Within transition-state theory on PBEsol with r2SCAN+rVV10's prefactor, a single Ir adatom at an A step (with a square microfacet) of Os(0001) (remark: the same calculation in r2SCAN+rVV10 missed its lab check on barriers) is found to have a rate per path of hopping on the terrace (25 °C) of 0.10 s⁻¹, a rate per path of hopping on the terrace (100 °C) of 51 s⁻¹, a rate per path of hopping on the terrace (250 °C) of 63000 s⁻¹ and a rate per path of hopping on the terrace (400 °C) of 3.3e+06 s⁻¹.

The reaction O-Mn(C5H5)* + H2O + H2O → O-Mn(OH)* + CpH + H2O (co-reactant's ligand exchange; following O-H* + MnCp2 → O-Mn(C5H5)* + CpH; the grafted Mn is bonded to one O and one OH of the surface) on silanol-terminated SiO2(101) in the α-cristobalite structure, αOH = 4.9 OH/nm² (single silanols only) (A = 1.63 nm² per surface cell) was studied in RPBE//r2SCAN+rVV10 (remark: r2SCAN+rVV10 missed its lab check on barriers; a higher saddle may lie on the way; a second program differs on some of this step's energies; the reference surface isn't in its lowest form; the reference surface relaxed to a lower form), where its activation barrier (from the adsorbed state) equals 0.90 eV, its transition-state energy (relative to the separated reactants) equals 0.13 eV, its reverse barrier (from the adsorbed products) equals 0.66 eV and its overall barrier (largest rise from any state to a later one, desorption included) equals 0.90 eV.

An In–Cu defect pair (In_Hf–Cu_i) in baddeleyite-type HfO2 (charge +1, spin 1/2, about C1 symmetry, nucleus: O with 1 Cu at 1.91 Å and 3 Hf at 2.13 to 2.20 Å, 1.91 Å from the atom with the most spin) was studied in HSE06, where its principal ¹⁷O hyperfine value (smallest in size) equals -16.3 MHz, its principal ¹⁷O hyperfine value (middle in size) equals -16.4 MHz, its principal ¹⁷O hyperfine value (largest in size) equals -63.9 MHz and its core-polarization part of the isotropic ¹⁷O hyperfine coupling equals 12.6 MHz.

Within r2SCAN+rVV10, the reaction Si-O + H2 → Si-H + H-O of one molecule with one Si-O bond in amorphous Zn2SiO4 (at one 1.6 Å bond picked as typical, with the attacked Si bonded to 4 O, and the leaving O to 1 Si and 2 Zn at angles of 96° and 149° to the bond, in the product) (remark: a learned potential made the glass; other bonds change too; reducing the cations instead may be far more favourable; the attacked bond doesn't fully break) is found to have a distance from the attacked Si to the leaving O of 1.73 Å, a distance from the attacked Si to the molecule's attacking H of 1.52 Å, a distance from the molecule's attacking H to the transferred H of 2.81 Å and a distance from the leaving O to the transferred H of 0.99 Å.

The band of the skeletal bend at CH bonded to two C (the higher in wavenumber of 2 such; one mode per cell) at the reacting site after the step Si-H* + CoCp2 → Si-C5H5* + CoH(C5H5) on Si(100)-(2×1), with one H on each dimer atom (1.2 nm² cell) was studied in r2SCAN+rVV10 (remark: the product may have lower forms), where its share of the named motion in the band equals 75 %.

A Mg–vacancy defect pair (Mg_Al–V_Al) in alpha-Al2O3 (global-minimum configuration found for each charge state) was studied in HSE06 (remark: the spin is unsure; the pair may not be bound; the supercell may bias an open shell's anisotropy; its two charges lie on unlike sites or axes; a charge isn't stable at this strain; not checked against measurements), where its transition level above the valence band top at +2% biaxial strain in the (001) plane (-1/-2) equals 1.716 eV.

Within r2SCAN, a Nb-on-Zr substitution (Nb_Zr) in zircon (ZrSiO4) (remark: this charge state isn't settled) is found to have a Bader charge of the Nb atom (defect charge +1) of 2.97 e, a Bader charge of the Nb atom (defect charge 0) of 2.61 e and a Bader charge of the Nb atom (defect charge -1) of 2.29 e.

A Mo atom (bonded to 1 Ti at 2.59 Å, 10 Mo at 2.61 to 3.20 Å and 1 Si at 2.88 Å; bonded to the added Ti; in the electrode's outer plane) at Ti on Si's site (2.5 Å into the amorphous SiO2 from the electrode's outer plane) in a stack of amorphous SiO2 capacitor with Mo(110) electrodes and 1.8 excess O atoms per nm² was studied in r2SCAN ΔSCF (remark: atoms' shifts narrowly missed their lab check; one small model of the interface; the stack has a lower, rebuilt form; includes a wider rearrangement of the stack), where its core-level Mo 3d5/2 binding energy (from the Fermi level, calibrated to one measured line) equals 227.73 eV and its core-level Mo 3d binding-energy shift (relative to the mean line inside the electrode without the defect) equals -0.34 eV.

diffusion of N along the Ir(111)–TaN(0001) coincidence boundary, with Ta-terminated WC-type TaN (16:13 lattice match, 13.9° rotation, strains of 2.7% and 2.7% in TaN) was studied in r2SCAN (remark: this method missed its lab check; an idealized interface), where its segregation energy from its most stable site in bulk Ir (negative if bound) equals -3.09 eV.

The reaction La-O + CH3OH → La-OCH3 + H-O of one molecule with one La-O bond in amorphous-phase La2Si2O7 (attack at La in 8-fold O coordination, breaking a typical 2.64 Å bond to O, which has 1 Si and 3 La nearest neighbors and bond angles of 94°, 98° and 113° with that bond) was studied in PBE0-D3(BJ) on r2SCAN+rVV10 geometries (remark: the same calculation in r2SCAN+rVV10 missed its lab check on reaction energies; a learned potential made the glass; other bonds change too; the search is unsure in glasses with a metal), where its reaction energy (from the free gas and the empty glass, negative if favourable) equals 1.35 eV.

Within harmonic transition-state theory on RPBE//rev-vdW-DF2, the reaction Al(C2H5)3I* → Al(C2H5)2I* + C2H5* on Al/Cu-terminated θ-CuAl2(101) (remark: the surface itself rearranges; the barrier may be too low, as DFT didn't follow the whole path) is found to have a log10 of the forward rate constant in s⁻¹ (200 °C) of 5.7, a log10 of the forward rate constant in s⁻¹ (300 °C) of 6.8 and a log10 of the forward rate constant in s⁻¹ (400 °C) of 7.6.

γ-InSe (R3m) with Si on 2% of the In sites (3.4×10²⁰ cm⁻³) (bulk layered crystal, periodic array of neutral dopants, site beside 3 Se and 1 In (in its layer's lower half, along z), at the undoped r2SCAN+rVV10 lattice, site symmetry 3m, no spin-orbit coupling) was studied in TASK on r2SCAN+rVV10 geometries (remark: the same calculation in HSE06 missed its lab check; another form is close in energy, and other methods may prefer it), where its calculated change in the band gap (undoped host with as many electrons in jellium) equals -0.012 eV.